Calculated properties

MgZr2Te4 (P-1) by r²SCAN -> maximum on-site magnetic moment 0.54 Bohr magnetons, net magnetization 0.00 T, Fermi-level spin polarization magnitude 0.00 %, lowest energy among non-FM spin configurations, referenced to FM -16 meV per magnetic atom
Sc5MgGa3 (P63/mcm) by r²SCAN (remark: the magnetic order is undecided) -> maximum on-site magnetic moment 0.28 Bohr magnetons, net magnetization 0.09 T, Fermi-level spin polarization magnitude 66 %, lowest energy among non-FM spin configurations, referenced to FM -1 meV per magnetic atom
Sc2S (P4/nmm) by r²SCAN -> maximum on-site magnetic moment 0.18 Bohr magnetons, net magnetization 0.07 T, Fermi-level spin polarization magnitude 11 %, lowest energy among non-FM spin configurations, referenced to FM 13 meV per magnetic atom
Bi2CoO3(SO4) (Pbcm) by r2SCAN+U+rVV10 -> maximum on-site magnetic moment 2.57 Bohr magnetons, net magnetization 0.00 T, lowest energy among non-FM spin configurations, referenced to FM -21 meV per magnetic atom
Mn2Ni (Immm) by r²SCAN -> maximum on-site magnetic moment 3.72 Bohr magnetons, net magnetization 0.00 T, Fermi-level spin polarization magnitude 0.00 %, lowest energy among non-FM spin configurations, referenced to FM -138 meV per magnetic atom
Sc2Ir2O7 (Fd-3m) by r²SCAN -> maximum on-site magnetic moment 0.49 Bohr magnetons, net magnetization 0.19 T, Fermi-level spin polarization magnitude 99 %, lowest energy among non-FM spin configurations, referenced to FM 7 meV per magnetic atom
Ta4CoC2 (Cmcm) by r²SCAN -> maximum on-site magnetic moment 1.06 Bohr magnetons, net magnetization 0.00 T, Fermi-level spin polarization magnitude 0.00 %, lowest energy among non-FM spin configurations, referenced to FM -10 meV per magnetic atom
Li2MnSiS4 (I-4) by r²SCAN -> maximum on-site magnetic moment 4.19 Bohr magnetons, net magnetization 0.00 T, lowest energy among non-FM spin configurations, referenced to FM -6 meV per magnetic atom
chromium monoxide (CrO) (P42/mmc) by r²SCAN -> maximum on-site magnetic moment 2.77 Bohr magnetons, net magnetization 0.00 T, lowest energy among non-FM spin configurations, referenced to FM -316.7 meV per magnetic atom
Ba2BiIrO6 (R-3) by r2SCAN+rVV10 -> maximum on-site magnetic moment 0.85 Bohr magnetons, net magnetization 0.00 T, lowest energy among non-FM spin configurations, referenced to FM -3 meV per magnetic atom
Mn2FeRh (F-43m) by r²SCAN -> maximum on-site magnetic moment 3.86 Bohr magnetons, net magnetization 0.62 T, Fermi-level spin polarization magnitude 9 %, lowest energy among non-FM spin configurations, referenced to FM -118 meV per magnetic atom
Fe7Co4Ga (C2/m) by r²SCAN -> maximum on-site magnetic moment 2.98 Bohr magnetons, net magnetization 2.17 T, Fermi-level spin polarization magnitude 1 %, lowest energy among non-FM spin configurations, referenced to FM 159 meV per magnetic atom